## Ta2PdAl3 (P63/mmc), (10-10) surface, 8.9 Å film
HSE06 hybrid DFT results
vacuum work function: 4.2 eV

## Sb₂AsTe₂ (C2/m, #12)
rev-vdW-DF2 results
near-Fermi-level density of states (DOS, window half-width ≈ 0.4 eV): 0.309 states/eV per atom